First-principles data

RuCl4 adsorbed on Ru(0001) precovered with 13.8 Al per nm², 1.02 nm² cell by r²SCAN+rVV10//rev-vdW-DF2 (remark: the same calculation in rev-vdW-DF2 missed its lab check on clean surfaces; may be bound too weakly, as this method favours another spin) -> adsorption energy (negative if bound) -6.24 eV
N2 on Cp-precovered Mo(110) (2.3 Cp/nm²), lateral cell area: 1.75 nm² by rev-vdW-DF2 (remark: this method missed its lab check on clean surfaces) -> adsorption energy (negative if bound) -1.62 eV